According to rev-vdW-DF2, the band of the O-H stretch of hydrogen-bonded OH bonded to two Hf (the highest in wavenumber of 3 such; one mode per cell) at the reacting site after the step (O)2HfCl2* + H2O → (O)2HfCl(OH)* + HCl (earlier: HfCl4 binds at O-H and loses Cl as HCl, then the grafted group loses Cl as HCl to another O-H) on hydroxylated m-HfO2(-111) surface (OH coverage: 2.3 nm⁻² terminal, 2.3 nm⁻² bridging) (lateral cell size 1.3 nm²) (remark: such values missed their lab check in r2SCAN+rVV10; the product may have lower forms) has a harmonic wavenumber of 3491 cm-1.
According to r2SCAN+rVV10, the band of the scissor of NH2 bonded to two Si (one mode per cell) at the reacting site before the step N-MoF5* + NH3 → N-MoF4(NH2)* + HF (earlier: MoF6 binds at N-H and loses F as HF; one surface proton had also moved) on (0001) surface of β-Si3N4 bearing 6.0 NH2 and 6.0 NH per square nanometer (lateral cell size 1.5 nm²) (remark: such values missed their lab check in r2SCAN+rVV10) has a harmonic wavenumber of 1585 cm-1 and a harmonic wavenumber with D in place of H of 1152 cm-1.
At the r2SCAN+rVV10 level, the band of the rock of NH2 bonded to Si (one mode per cell) at the reacting site after the step NH3(g) → NH2* + H* (at two bonded surface atoms (bare Si and bare Si)) on otherwise H-covered Si(110) (1.3 nm² cell) (remark: the product may have lower forms) shows a harmonic wavenumber of 838 cm-1 and a harmonic wavenumber with D in place of H of 647 cm-1.
At the PBEsol level, the band of the bend of CH bonded to two C (mixed with the bend of CH bonded to two C and Cu; bend of NH bonded to C and two Cu; the 2nd highest in wavenumber of 8 such; one mode per cell) at the reacting site after the step aniline → NHPh* + H* (aniline dissociates at a bond to H) on adsorbate-free Cu(111) (lateral cell size 0.9 nm²) (remark: such values missed their lab check in r2SCAN+rVV10; the product may have lower forms) shows a harmonic wavenumber of 1269 cm-1.
According to r2SCAN+rVV10, a gain peak (mostly the antisymmetric Si-O stretch of O bonded to two Si) in the infrared difference spectrum (after less before, reacting groups only, field normal to the surface, 20 cm-1 line width) of the step O-H* + SiMe3Cl → O-SiMe2Cl* + CH4 on OH-terminated amorphous SiO2 (4.1 OH nm⁻²) (lateral cell size 1.5 nm²) (remark: such values missed their lab check in r2SCAN+rVV10; one small patch, and a learned potential made the glass; the product may have lower forms) has a harmonic wavenumber of 1146 cm-1.
According to HSE06 at r2SCAN's lattice, the H interstitial in cubic Y2O3 (Ia-3) (charge -1, C3 symmetry, local vibrational mode: the 2nd highest of 2) has a harmonic wavenumber of 994 cm-1.
According to rev-vdW-DF2, the band of the bend of CH bonded to two C and Hf (mixed with the bend of OH bonded to two Al; the 6th highest in wavenumber of 8 such; one mode per cell) at the reacting site after the step O-H* + Hf(MeCp)2Me(OMe) → O-Hf(MeCp)2(OMe)* + CH4 on hydroxylated α-Al2O3(0001) surface with 15.3 bridging OH groups per nm² (lateral cell size 1.4 nm²) (remark: such values missed their lab check in r2SCAN+rVV10; the product may have lower forms) has a harmonic wavenumber of 872 cm-1.
At the PBEsol level, the band of the bend of GeH bonded to three Ge (4 modes per cell) at the reacting site before the step GeH3* → GeH* + H2(g) (at two bonded surface atoms (Ge-GeH3 and Ge-H)) on otherwise H-covered Ge(110) (1.4 nm² cell) shows a harmonic wavenumber (intensity-weighted mean) of 537 cm-1.